Formula  Symmetry  Method  Remark  Result
InPd5Te  P4/mmm, #123  r2SCAN  -  B0 138 GPa
Al10Fe2Sc  Cmcm, #63  r2SCAN  -  volume 14.9 Å³/atom
Rh2Zr  C2/m, #12  r2SCAN  -  reflection dip wavelength λ_dip 530 nm; R at the reflectance dip 53 %
LaMgAgIn  F-43m  r2SCAN  metallic, and in good metals electrons carry most of the heat  ratio of bulk modulus to shear modulus 2.80; compressional wave velocity 3.62 km/s; shear wave velocity 1.78 km/s; mean sound velocity vm 2.00 km/s; Debye temperature 204 K; amorphous limit of the lattice thermal conductivity 0.47 W/m·K
Co2PdZr3  P4/mmm, #123  r2SCAN  -  unscreened free-carrier plasma energy ħω_p 3.91 eV; minimum unscreened plasma energy over polarizations 2.45 eV; lowest bulk plasmon energy 13.38 eV; opaque-surface solar absorptance α_sol 43 %; daylight transmittance of a 10 nm film 28 %; width of the hyperbolic frequency range 0.00 eV
ZnInCl5  C2/c  r2SCAN+rVV10  -  average QTAIM atomic volume of Zn 12.8 Å^3; average QTAIM atomic volume of In 13.7 Å^3; average QTAIM atomic volume of Cl 31.2 Å^3
InSb2Zr5  I4/mcm, #140  r2SCAN  -  average QTAIM atomic volume of Zr 18.1 Å^3; average QTAIM atomic volume of In 26.0 Å^3; average QTAIM atomic volume of Sb 30.9 Å^3
Ga6YZn6  Immm, #71  r2SCAN  -  400–700 nm absorption cross section per volume of a sphere in water in the small-particle limit 6.5 μm²/μm³; 700–1350 nm absorption cross section per volume of a sphere in water in the small-particle limit 1.9 μm²/μm³
As2InLiSr  C2/m, #12  HSE06  -  calculated minimum vertical gap between the valence and conduction bands 0.75 eV; calculated electronic band gap Eg with SOC included 0.72 eV
Ag3La4Pd  Pmm2, #25  r2SCAN  -  volume 28.0 Å³/atom
PbCl4  C2/c  r2SCAN+rVV10  -  energy offset between the first and second valence bands 0.00 eV
CoIn3Sc4  P4/mmm, #123  r2SCAN  -  magnetic moment 0.04 Bohr magnetons per atom